First-principles data

(2×1) reconstruction of clean Si(001), band of the Si-P stretch of PH2 bonded to Si (mixed with the motion of the slab's own bonds; one mode per cell) at the reacting site after the step PH3(g) → PH2* + H* (at the two atoms of one dimer (bare Si and bare Si)), cell area 2.4 nm² | rev-vdW-DF2 (remark: not checked against measurements; the product may have lower forms) | IR intensity per cell from the dynamic dipole normal to the surface 2.2 km/mol
hydroxylated α-cristobalite SiO2(101) (single silanols, 4.9 OH/nm²), band of the skeletal bend at CH bonded to two C (the lower in wavenumber of 2 such; one mode per cell) at the reacting site after the step O-H* + SiPh(OMe)3 → O-SiPh(OMe)2* + MeOH, cell area 1.6 nm² | rev-vdW-DF2 (remark: not checked against measurements; the product may have lower forms) | IR intensity per cell from the dynamic dipole normal to the surface 0.1 km/mol
β-Si3N4(0001) surface terminated with 6.0 NH2 and 6.0 NH per nm², band of the rock of NH2 bonded to Si (the higher in wavenumber of 2 such; one mode per cell) at the reacting site after the step N-H* + SiMe3(NMe2) → N-SiMe2(NMe2)* + CH4, cell area 1.5 nm² | DFT (PBEsol) (remark: not checked against measurements; the product may have lower forms; rough, from few k-points) | infrared intensity per cell, sum of the two in-plane polarizations 86 km/mol
hydroxyl-covered (0001) face of alpha-Al2O3 with 15.3 bridged OH groups/nm², band of the rock of CH3 bonded to Si (the 2nd highest in wavenumber of 3 such; 2 modes per cell) at the reacting site after the step O-H* + SiMe3(NMe2) → O-SiMe3* + HNMe2, cell area 1.4 nm² | DFT (PBEsol) (remark: not checked against measurements; the product may have lower forms; rough, from few k-points) | infrared intensity per cell, sum of the two in-plane polarizations 320 km/mol
a-HfO2 with 6.7 surface OH sites per nm², band of the torsion of OH bonded to Hf (the lower in wavenumber of 2 such; one mode per cell), cell area 1.2 nm² | DFT (PBEsol) (remark: not checked against measurements; one small patch, and a learned potential made the glass; less sure, as it couples to atoms that were held; rough, from few k-points) | infrared intensity per cell, sum of the two in-plane polarizations 85 km/mol